Calculated properties

Heusler TiCo2Al (#225) by PBEsol+DMFT → largest lasting moment of a d shell in the paramagnet 0.355 μB, largest instantaneous moment of a d shell 1.581 μB
CoPt2Cu (P4/mmm), (110) surface, 7.6 Å film by PBEsol+DMFT → largest lasting moment of a d shell in the paramagnet 1.865 μB, largest instantaneous moment of a d shell 2.005 μB
rhombohedral RbCrC2O6 (#148) by PBEsol+DMFT → largest lasting moment of a d shell in the paramagnet 2.949 μB, largest instantaneous moment of a d shell 3.086 μB
tistarite (titanium(III) oxide), F replacing O, x_F = 16.7% by PBEsol+DMFT → largest lasting moment of a d shell in the paramagnet 0.241 μB, largest instantaneous moment of a d shell 1.374 μB
cubic CoPtZn2 (#225) by PBEsol+DMFT → largest lasting moment of a d shell in the paramagnet 0.428 μB, largest instantaneous moment of a d shell 1.406 μB, mass enhancement of the quasiparticles 1.806
tetragonal CrBO4 (#82) by PBEsol+DMFT → largest lasting moment of a d shell in the paramagnet 0.963 μB, largest instantaneous moment of a d shell 1.801 μB
TiAl3-type VPd3 by PBEsol+DMFT → largest lasting moment of a d shell in the paramagnet 1.050 μB, largest instantaneous moment of a d shell 2.201 μB
tetragonal Cs2CuMnCl6(100) slab (#139), 3.6 Å thick film by PBEsol+DMFT → largest lasting moment of a d shell in the paramagnet 4.096 μB, largest instantaneous moment of a d shell 4.182 μB
tetragonal La2YNi2B2N3 (#139) by PBEsol+DMFT → largest lasting moment of a d shell in the paramagnet 0.018 μB, largest instantaneous moment of a d shell 0.759 μB, mass enhancement of the quasiparticles 1.013
monoclinic lanthanum titanium trioxide (LaTiO3) (#12) by PBEsol+DMFT → largest lasting moment of a d shell in the paramagnet 0.144 μB, largest instantaneous moment of a d shell 1.286 μB, mass enhancement of the quasiparticles 1.283
B11 TiAg (P4/nmm), Sc substituting for Ti, 1 in 16 by PBEsol+DMFT → largest lasting moment of a d shell in the paramagnet 0.087 μB, largest instantaneous moment of a d shell 1.678 μB
NiCu4, (110) film, slab thickness ca. 8 Å, Miller indices {210} referred to the underlying cubic lattice by PBEsol+DMFT → largest lasting moment of a d shell in the paramagnet 0.164 μB, largest instantaneous moment of a d shell 0.956 μB, mass enhancement of the quasiparticles 1.339
Fe5C2 (C2/c) by PBEsol+DMFT → largest lasting moment of a d shell in the paramagnet 1.034 μB, largest instantaneous moment of a d shell 2.035 μB, mass enhancement of the quasiparticles 2.013
monoclinic Ti6C5O (#12), neutral C vacancy defect (site 3 of 3), 36-atom supercell by PBEsol+DMFT → largest lasting moment of a d shell in the paramagnet 0.074 μB, largest instantaneous moment of a d shell 1.513 μB
orthorhombic titanium trisulfide (TiS3) (#63) by PBEsol+DMFT → largest lasting moment of a d shell in the paramagnet 0.000 μB, largest instantaneous moment of a d shell 1.487 μB
monoclinic In2V2O7(110) slab (#12), 5.1 Å thick film by PBEsol+DMFT → largest lasting moment of a d shell in the paramagnet 0.151 μB, largest instantaneous moment of a d shell 1.514 μB
orthorhombic ordered K0.5Rb0.5Co2Se2 (#65) by PBEsol+DMFT → largest lasting moment of a d shell in the paramagnet 0.652 μB, largest instantaneous moment of a d shell 1.583 μB, mass enhancement of the quasiparticles 1.890
cubic tetramanganese nitride (Mn4N) (#221), Bi replacing Mn (12-fold site), x_Bi = 6.25% by PBEsol+DMFT → largest lasting moment of a d shell in the paramagnet 2.356 μB, largest instantaneous moment of a d shell 3.004 μB
rhombohedral CoPd5 (#155) by PBEsol+DMFT → largest lasting moment of a d shell in the paramagnet 1.926 μB, largest instantaneous moment of a d shell 2.049 μB
Zr3Fe2Rh (P4/mmm), neutral Zr vacancy (next to 8 Fe and 6 Zr), 24-atom cell by PBEsol+DMFT → largest lasting moment of a d shell in the paramagnet 0.526 μB, largest instantaneous moment of a d shell 1.839 μB
MnRuCoGa (F-43m), (110) surface, 4.1 Å film by PBEsol+DMFT → largest lasting moment of a d shell in the paramagnet 4.011 μB, largest instantaneous moment of a d shell 4.091 μB
orthorhombic YCoSn(100) slab (#62), 7.2 Å thick film by PBEsol+DMFT → largest lasting moment of a d shell in the paramagnet 0.309 μB, largest instantaneous moment of a d shell 1.467 μB, mass enhancement of the quasiparticles 1.341
wolframite-type scandium niobate, Ta replacing Sc, 1 out of 4 by PBEsol+DMFT → largest lasting moment of a d shell in the paramagnet 0.847 μB, largest instantaneous moment of a d shell 1.498 μB
orthorhombic CoGa2Al6(001) slab (#71), 18.7 Å thick film by PBEsol+DMFT → largest lasting moment of a d shell in the paramagnet 0.049 μB, largest instantaneous moment of a d shell 1.290 μB, mass enhancement of the quasiparticles 1.045